Computed values

crystal & space group & method & total (electronic + ionic) dielectric constant \\
\hline
K3OCl & Pnma & r2SCAN and r2SCAN+rVV10 & 8.7 \\